Formula; Case; Theory; Remark; Rhenium 5d content of the orbital vacated by vertical electron removal [%]; Oxygen 2p content of the orbital vacated by vertical electron removal [%]; Fraction of the vertically ionized orbital outside the occupied free-atom shells [%]; Root-mean-square radius of the orbital emptied on vertical ionisation [Å]
gaseous ReO2H; name: hydridodioxorhenium; ωB97M-V//ωB97X-D3(BJ); a ground state's spin is unsure; 57; 33; 5; 1.4